Tl2O6BrCl (R3m) by HSE06 (remark: doubtful: it includes the strain energy of another functional's geometry) → energy of mixing ΔE_mix (reference states: TlO3Cl and TlO3Br, both in space group R3m) 3.220 meV/atom